Simulation summary

Pr2TbTaN4 (space group C2/c, no. 15); PBEsol; shear modulus: 116 GPa; Young's modulus of elasticity: 286 GPa